Simulation summary

crystal	symmetry	case	functional	remark	result
lone Pb adatom on F/Si(111) with every first-layer Si atom bearing one F	-	-	rev-vdW-DF2	the same calculation in r2SCAN+rVV10 missed its lab check on barriers; the adatom is metastable, as it's lower once it enters or rearranges the surface; it may sink or react before it hops; an idealized termination	E_d (hopping, easiest direction) 0.100 eV
zinc-blende GaAs	F-43m	W on Ga's site, charge 0, spin 1/2, about D2d symmetry, nucleus: W with 4 As at 2.45 Å, part of the defect and with the most spin	DD-PBE0 on HSE06 geometries	the ground state is unsure	Voronoi spin population of the atom 0.766 electrons
amorphous InGaZnO4 with a low mass density of 4.75 g cm⁻³	-	Ga atom (bonded to 4 O; 3.48 Å from the defect) at an O vacancy holding two H (charge 0; as two H on metals; the missing O was bonded to 2 In, 1 Ga and 1 Zn; nearest metals In at 2.0 Å, Ga at 2.3 Å, Zn at 2.6 Å, In at 2.6 Å and Zn at 3.5 Å)	HSE06 on r2SCAN geometries	such values missed their lab check; a learned potential made the glass; includes a lasting rearrangement of the glass	⁷¹Ga quadrupolar coupling constant C_Q -27.6 MHz
amorphous InZnO_x (In/Zn = 1/3)	-	Zn atom (bonded to 4 O at 1.96 to 2.15 Å), defect-free, quenched sample 5	LAK on r2SCAN geometries	such values missed their lab check; a learned potential made the glass	⁶⁷Zn quadrupolar coupling constant C_Q 22.1 MHz
HO2⁻ (O-O intact) cleavage of the Ti-N bond of TiF3-NHTi(OH)3 in aqueous solution, a cluster model of the oxidised surface of Ti nitride	-	3 further explicit waters, etchant at 1 mol/L, a path on which the metal first binds the new group	PBE0-D3(BJ)/SMD//B3LYP-D4	this method missed its lab check; the change with temperature is unreliable; the metal has fewer neighbors than in many solids, so may react far more easily than its film; the metal may hold too few waters; ωB97M-V's barriers on metals are below measured ones; forms with a further bridge, which can be much lower, were left out	log10 k (Eyring, per bond, k in s⁻¹, 80 °C, 1 M etchant) 8.3
beta-Si3N4	P63/m	interstitial Na, charge +1, no free-carrier scattering, 1e20 defects/cm³, averaged over directions	PBEsol (partly with r2SCAN force constants) + T-matrix and Boltzmann transport	the same calculation in r2SCAN missed its lab check on dopants that give free carriers; the defect's scattering is probably a little low; this method makes the pure crystal's conductivity far too high; a defect's relative effect may be much too large; rough, as an atom is too loosely held to be harmonic	drop in κ_lat at T = 300 K 25 %
aqueous [TiO(C2H3O2)2(OH)2]²⁻	-	distorted octahedral, singlet, ligand bound by 3 carboxyl O; ligand, in any protonation state: acetate	B3LYP-D4/C-PCM with no outer waters	-	shortest distance from Ti to a coordinated carboxyl O atom 2.210 Å; maximum bond length d(Ti–O) to the ligand's carboxyl oxygen 2.343 Å; titanium–oxo bond distance 1.683 Å; shortest Ti–O(hydroxide) distance 1.892 Å; longest Ti–OH bond 1.918 Å
hydroxylated monoclinic HfO2(-111), with 2.3 terminal OH and 2.3 bridging OH per nm²	-	reaction O-H* + O-Sn(NMe2)3* → (O)2Sn(NMe2)2* + HNMe2 (later ligand exchange; following O-H* + Sn(NMe2)4 → O-Sn(NMe2)3* + HNMe2; the grafted Sn is bonded to two O of the surface), 1.31 nm² cell	HSE06-D3(BJ)//r2SCAN+rVV10	not checked against measurements	reaction energy to infinitely separated products (best site among those sampled) 1.70 eV; ΔE_rxn (adsorbed products, before desorption) 0.81 eV